Calculated properties

crystal  symmetry  case  functional  result
CaMo2O4  I41/amd  +1.2% uniaxial strain along [100]  HSE  calculated band-gap energy 2.20 eV
NaYS2  P-3m1, No. 164  -  HSE  ρ_calc 3.159 g/cm^3; average nearest-neighbour interatomic distance 2.800 Å; lattice parameter a 3.921 Å; c-axis lattice parameter 6.949 Å; ⟨dNN⟩ (Na site, 6-fold coordination) 2.973 Å